At the LAK on r2SCAN geometries level, a Zn atom (bonded to 4 O; 3.04 Å from the defect) at an O vacancy holding two H (charge +2; as one H on metal and a hydroxyl; the missing O was bonded to 4 Zn; nearest metals Zn at 1.9 Å, Zn at 1.9 Å, Zn at 2.3 Å, Zn at 2.9 Å and Zn at 3.1 Å) in amorphous Ga-Zn oxide (Ga:Zn = 1:5) (remark: such values missed their lab check; a learned potential made the glass) shows a QCC C_Q for Zn-67 of 20.2 MHz.
According to HSE06 on r2SCAN geometries, a Zn atom (bonded to 5 O; 3.66 Å from the defect) at an O vacancy (charge 0; the missing O was bonded to 1 In and 3 Zn; nearest metals In at 2.1 Å, Zn at 2.2 Å, Zn at 2.5 Å, Zn at 2.7 Å and Zn at 3.1 Å) in In-Zn-O in the amorphous phase (In:Zn at. ratio 1:5) (remark: such values missed their lab check; a learned potential made the glass; it may ionize in a larger cell) has a QCC C_Q for Zn-67 of -21.9 MHz.
At the HSE06 on r2SCAN geometries level, a Zn atom (bonded to 4 O and 1 H; to 4 O without the defect; 2.09 Å from the defect) at interstitial H (charge -1; as H on metal; nearest metals Ga at 1.6 Å, Zn at 2.1 Å, Ga at 2.9 Å, Zn at 3.0 Å and Zn at 3.3 Å) in Ga-Zn-O in the amorphous phase (Ga:Zn at. ratio 1:1) (remark: such values missed their lab check; a learned potential made the glass; usually not the lowest form at this charge) shows a QCC C_Q for Zn-67 of -22.3 MHz.
According to HSE06 on r2SCAN geometries, a Zn atom (neighbours O at 1.90, 1.95 and 2.02 Å; H at 1.66 Å; nearest metal Zn at 2.81 Å; 1.66 Å from the defect) at an O vacancy holding one H (charge +1; as H on metal; the missing O was bonded to 4 Zn; nearest metals Zn at 1.7 Å, Zn at 2.0 Å, Zn at 2.2 Å, Zn at 2.7 Å and Zn at 3.2 Å) in Ga-Zn-O in the amorphous phase (Ga:Zn at. ratio 1:2) (remark: such values missed their lab check; a learned potential made the glass) has a QCC C_Q for Zn-67 of 19.9 MHz and a quadrupolar asymmetry parameter ηQ of 0.56.